Within DFT (r2SCAN), rhombohedral V$_3$TiGaSe$_8$ [R3m, No. 160] is found to have a Ga 4s orbital occupancy per atom of 1.1, an occupied Ga 4s band center relative to the valence band maximum of -7.61 eV, a Ga 4p orbital occupancy per atom of 1.7, a Ti 3d orbital occupancy per atom of 2.7, an occupied Ti 3d band center relative to the valence band maximum of -2.37 eV and a V 3d orbital occupancy per atom of 3.7. cubic Zr$_4$O [Pm$\bar{3}$m, No. 221] was studied in DFT (r2SCAN), where its Zr 4d orbital occupancy per atom equals 3.0, its DOS-weighted average of E − E$_F$ over occupied Zr 4d states equals -1.54 eV, its O 2p orbital occupancy per atom equals 4.8 and its DOS-weighted average of E − E$_F$ over occupied O 2p states equals -6.99 eV. BaAlGe [P63/mmc] was studied in DFT (r2SCAN), where its Ba 5p orbital occupancy per atom equals 6.0, its DOS-weighted average of E − E$_F$ over occupied Ba 5p states equals -13.84 eV, its Al 3p orbital occupancy per atom equals 2.5, its DOS-weighted average of E − E$_F$ over occupied Al 3p states equals -3.09 eV, its Ge 4s orbital occupancy per atom equals 1.3 and its DOS-weighted average of E − E$_F$ over occupied Ge 4s states equals -9.07 eV. orthorhombic Au$_7$Cu$_5$Ba [Imm2, No. 44] was studied in DFT (r2SCAN), where its Ba 5p orbital occupancy per atom equals 6.0, its DOS-weighted average of E − E$_F$ over occupied Ba 5p states equals -13.12 eV, its Cu 3d orbital occupancy per atom equals 9.8, its DOS-weighted average of E − E$_F$ over occupied Cu 3d states equals -2.55 eV, its Au 5d orbital occupancy per atom equals 9.8 and its DOS-weighted average of E − E$_F$ over occupied Au 5d states equals -4.47 eV. tetragonal GaPt$_4$Pd$_4$ [I4/mmm, No. 139] was studied in DFT (r2SCAN), where its Pd 4d orbital occupancy per atom equals 9.2, its DOS-weighted average of E − E$_F$ over occupied Pd 4d states equals -2.89 eV, its Pt 5d orbital occupancy per atom equals 9.0, its DOS-weighted average of E − E$_F$ over occupied Pt 5d states equals -3.14 eV, its Ga 4s orbital occupancy per atom equals 1.1 and its DOS-weighted average of E − E$_F$ over occupied Ga 4s states equals -7.37 eV. triclinic Sn$_2$MnBaF$_8$ [P$\bar{1}$, No. 2] was studied in r²SCAN+U+rVV10, where its Sn 5p orbital occupancy per atom equals 0.9, its occupied Sn 5p band center relative to the valence band maximum equals -4.31 eV, its F 2p orbital occupancy per atom equals 5.7 and its occupied F 2p band center relative to the valence band maximum equals -4.36 eV. orthorhombic RuY$_2$Ge [Amm2, No. 38] was studied in DFT (r2SCAN), where its Ge 4p orbital occupancy per atom equals 3.1 and its DOS-weighted average of E − E$_F$ over occupied Ge 4p states equals -2.61 eV. Within DFT (r2SCAN), Ni2MnIn [Fm-3m] is found to have an In 5p orbital occupancy per atom of 2.8 and a DOS-weighted average of E − E$_F$ over occupied In 5p states of -3.73 eV. Within DFT (r2SCAN), BaPd2Sb2 [P4/nmm] is found to have a Sb 5p orbital occupancy per atom of 3.7 and a DOS-weighted average of E − E$_F$ over occupied Sb 5p states of -3.03 eV. tetragonal Ru$_5$TaHf$_2$B$_2$ [P4/mbm, No. 127] was studied in DFT (r2SCAN), where its B 2p orbital occupancy per atom equals 2.4 and its DOS-weighted average of E − E$_F$ over occupied B 2p states equals -4.07 eV. tetragonal CoMnScP$_2$ [I$\bar{4}$m2, No. 119] was studied in DFT (r2SCAN), where its Sc 3d orbital occupancy per atom equals 2.0, its DOS-weighted average of E − E$_F$ over occupied Sc 3d states equals -2.81 eV, its Mn 3d orbital occupancy per atom equals 6.2, its DOS-weighted average of E − E$_F$ over occupied Mn 3d states equals -2.01 eV, its Co 3d orbital occupancy per atom equals 8.0 and its DOS-weighted average of E − E$_F$ over occupied Co 3d states equals -2.46 eV. Within DFT (r2SCAN), monoclinic PaScMg$_2$N$_4$ [P2/m, No. 10] is found to have a N 2p orbital occupancy per atom of 4.3 and an occupied N 2p band center relative to the valence band maximum of -2.33 eV. Within DFT (r2SCAN), orthorhombic Pt$_5$PdMg$_4$ [Pmmm, No. 47] is found to have a Pd 4d orbital occupancy per atom of 9.4, a DOS-weighted average of E − E$_F$ over occupied Pd 4d states of -2.57 eV, a Pt 5d orbital occupancy per atom of 9.3 and a DOS-weighted average of E − E$_F$ over occupied Pt 5d states of -3.06 eV. Within r²SCAN+U, rhombohedral RhNiO$_2$ [R$\bar{3}$m, No. 166] is found to have a Ni 3d orbital occupancy per atom of 8.2, a DOS-weighted average of E − E$_F$ over occupied Ni 3d states of -3.36 eV, a Rh 4d orbital occupancy per atom of 7.7, a DOS-weighted average of E − E$_F$ over occupied Rh 4d states of -2.50 eV, an O 2p orbital occupancy per atom of 5.0 and a DOS-weighted average of E − E$_F$ over occupied O 2p states of -4.51 eV. Within DFT (r2SCAN), cubic GaSc$_3$O [Pm$\bar{3}$m, No. 221] is found to have a Sc 3d orbital occupancy per atom of 1.9, a DOS-weighted average of E − E$_F$ over occupied Sc 3d states of -2.28 eV, a Ga 4s orbital occupancy per atom of 1.2, a DOS-weighted average of E − E$_F$ over occupied Ga 4s states of -6.99 eV, a Ga 4p orbital occupancy per atom of 2.8 and a DOS-weighted average of E − E$_F$ over occupied Ga 4p states of -2.44 eV. Within DFT (r2SCAN), monoclinic Al$_3$Au$_2$MgCa$_2$ [Cm, No. 8] is found to have an Au 5d orbital occupancy per atom of 9.6, a DOS-weighted average of E − E$_F$ over occupied Au 5d states of -5.58 eV, an Al 3p orbital occupancy per atom of 2.8 and a DOS-weighted average of E − E$_F$ over occupied Al 3p states of -2.68 eV.